First-principles data

When atomic Ru adsorbed on Ru(10-11) is calculated with rev-vdW-DF2 (remark: this method missed its lab check), the formation energy with respect to Ru(s) is 0.82 eV.

We ran PBEsol ΔSCF on r2SCAN+rVV10 geometries on a surface Ru atom (bonded to 2 H, 6 Al and 4 Ru; 0.1 Å above the adsorbate-free surface's top heavy atom) beside intact adsorbed H2 on bare, unpassivated (110) RuAl (adsorbed at an areal density of 1.00/nm²) (remark: its lab check passed, but had no case like this; partly dissociated, with a bond stretched by over 18%; its calibration, in a metal, may not carry over) and found that its Ru 3d5/2 core-electron binding energy (CEBE) from E_F on a scale anchored to one measured line is 279.00 eV.

We ran optB88-vdW//rev-vdW-DF2 on the reaction CHCHCHCHCHCH2CHC* → CHCHCHCHCHCHCHC* + H* on Al-terminated θ-CuAl2(001) (remark: not checked against measurements) and found that its reaction energy relative to isolated adsorbed species, without coadsorbate interactions is 0.12 eV.

When gaseous MoO2I (10 Pa in 100 Pa of N2) is calculated with unimolecular rate theory on ωB97M-V//PBE0-D3(BJ) (remark: this method missed its lab check on main-group rates), the log10 of an upper bound on the total one-step unimolecular decomposition rate in s⁻¹ at 100 °C is -27.9, the log10 of an upper bound on the total one-step unimolecular decomposition rate in s⁻¹ at 200 °C is -19.5, the log10 of an upper bound on the total one-step unimolecular decomposition rate in s⁻¹ at 300 °C is -14.1 and the log10 of an upper bound on the total one-step unimolecular decomposition rate in s⁻¹ at 400 °C is -10.4.

We ran ωB97X-D3(BJ) on gaseous Hf(MeCp)⁻ (triplet, anion of: (methylcyclopentadienyl)hafnium) (remark: a ground state's spin is unsure; more diffuse functions might bind the anion more) and found that its min. Hf-C distance (centre to ligand) is 2.420 Å and its longest centre–ligand distance r_max(Hf–C) is 2.434 Å.

We ran HSE06 (partly with r2SCAN force constants) + T-matrix and Boltzmann transport on Fe replacing C in 3C-silicon carbide (q = +2, spin moment 2 μB, Fe relaxed off-site into an interstitial-vacancy-like configuration, defect density 1e20 cm⁻³, without phonon-carrier scattering) (remark: the same calculation in r2SCAN missed its lab check on dopants that give free carriers; the defect's scattering is probably a little low; leaves out scattering by the defect's spin or reorientation; from a small supercell, whose images affect the defect strongly) and found that its average phonon-defect scattering rate at 2 THz is 0.51 ns⁻¹, its average phonon-defect scattering rate at 3 THz is 5.3 ns⁻¹, its average phonon-defect scattering rate at 4 THz is 200 ns⁻¹, its average phonon-defect scattering rate at 6 THz is 130 ns⁻¹, its average phonon-defect scattering rate at 8 THz is 170 ns⁻¹ and its average phonon-defect scattering rate at 12 THz is 140 ns⁻¹.

We ran DFT-HSE06 on regular O site near the interface between amorphous InGaZnO4 and amorphous HfO2 on top of it (1.4 Å into the amorphous InGaZnO4 from interface 1, total charge +1, reaction: O-H → H on another O, sought towards the channel's middle) (remark: one path at one site in one model; the products have a lower arrangement; not checked against measurements) and found that its reverse activation energy is 0.23 eV and its energy difference between final and initial states, E_f − E_i is 0.24 eV.

We ran harmonic transition-state theory on RPBE//rev-vdW-DF2 on CH2C(O)CHCCH* dissociation into CH2C(O)CHCC* + H* on ScSi(010) (Sc/Si termination, c < a < b setting) and found that its log10 of the forward rate coefficient in s⁻¹ at 200 °C is 3.5, its log10 of the forward rate coefficient in s⁻¹ at 300 °C is 5.3, its log10 of the forward rate coefficient in s⁻¹ at 400 °C is 6.5 and its common logarithm of the rate constant of the back reaction in s⁻¹ per site, at 300 °C and unit coverages is 5.5.

We ran PBEsol (partly with r2SCAN force constants) + T-matrix and Boltzmann transport on Be replacing Si in β-silicon nitride (direction-averaged, defect charge -2, carrier-phonon scattering not included) (remark: the same calculation in r2SCAN missed its lab check on dopants that give free carriers; the defect's scattering is probably a little low; the change in the bonds probably reaches beyond the atoms calculated; this method makes the pure crystal's conductivity far too high) and found that its lattice thermal conductivity κ_L (300 K, 1e17 defects/cm³) is 163 W/m·K, its k_L (300 K, defect conc. 1e18 cm⁻³) is 162 W/m·K, its phonon thermal conductivity at 300 K and a defect density of 1 × 10¹⁹ cm⁻³ is 158 W/m·K, its κ_ph (T = 300 K, N_def = 1 × 10²⁰ cm⁻³) is 130 W/m·K and its lattice thermal conductivity at 300 K for a defect concentration of 1 × 10²¹ cm⁻³ is 69.6 W/m·K.

We ran transition-state theory on optB88-vdW//r2SCAN+rVV10 on the reaction [C4H9N]H* + RuO4 → [C4H9N]ORuO2(OH)* at a full inhibitor layer of butylamine (bound by BuNH2 → C4H10N* + ½ H2; 6.1 per nm²) on bare Cu(111) surface (surface cell area 1.48 nm², p = 10 Pa) (remark: not checked against measurements; an unconfirmed saddle; the adsorbed precursor is ionized, so this holds only at about one per cell; with estimated vibrations) and found that its Arrhenius parameter E_a for the rate constant from the adsorbed state at 250 °C is 1.25 eV and its log10 of the surface reaction rate constant relative to the adsorbed state, k in s⁻¹, T = 250 °C is 0.3.

We ran rev-vdW-DF2 on *H2O + *Br → *HBr + *OH on Mo(111) (remark: the saddle is mainly another motion than the bond's breaking) and found that its length of the breaking O-H bond in the transition state is 3.94 Å, its transition-state H–Br distance for the bond being formed is 1.48 Å, its ν‡ (magnitude of the imaginary frequency, fixed slab) is 28 cm-1, its net Bader charge of the adsorbate at the transition state is -0.73 e and its zero-point energy correction to the forward activation energy is -0.12 eV.

We ran rev-vdW-DF2 on the reaction Nb(CH3)3Cl2(g) + 6 SiH2I2(g) → NbSi2(s) + 3 SiI4(g) + SiCl2(g) + 9/2 H2(g) + 3 CH4(g) (remark: this method missed its lab check, putting depositions too far uphill) and found that its E_elec(products) − E_elec(reactants) is -3.48 eV, its reaction free energy ΔG(T = 200 °C, p_i = 1 bar for each gas) is -5.18 eV, its reaction free energy ΔG(T = 300 °C, p_i = 1 bar for each gas) is -5.54 eV and its reaction free energy ΔG(T = 400 °C, p_i = 1 bar for each gas) is -5.90 eV.

We ran RPBE on BH3 adsorbed on bare W(110) (coverage 0.88 per nm², intact) (remark: the same calculation in r2SCAN+rVV10 missed its lab check) and found that its E_ad referenced to 0.5 B2H6 is -1.73 eV.

When a bilayer of MoSSe (Se-Mo-S from the bottom) on MoSe2 in AbA CaC stacking (sites lettered from the bottom, anions in capitals, strained to a common lattice) is calculated with rev-vdW-DF2 (remark: not checked against measurements), the valence-band maximum (VBM) vs. vacuum above the slab is -6.038 eV and the conduction band edge E_c relative to the vacuum level on the upper side is -4.830 eV.

When Ca/Ge co-substituted wurtzite GaN with cation-site fractions of 25% Ca and 25% Ge (unstressed, disorder represented by a single Ga24Ca12Ge12N48 quasirandom cell) is calculated with DFT-PBEsol (remark: the same calculation in r2SCAN+rVV10 missed its lab check), the ion-clamped dielectric constant perpendicular to c is 6.28 and the out-of-plane optical dielectric constant (parallel to c) is 6.38.

When Al3Sc(111) / SiO2(0001) α-quartz (O-terminated) coincidence interface containing interstitial H (area per solute 0.87 nm², supercell with 3:4 surface cells, rotation angle 30°, in-plane strains in SiO2 of 1.7% and 1.7%) is calculated with DFT-PBEsol (remark: not checked against measurements; an idealized interface, with no sites tried inside the SiO2; the partner has distorted; a lower structure may exist), the segregation energy of the most favorable segregation site, with respect to an interstitial site in bulk Al3Sc (negative for binding) is -1.08 eV.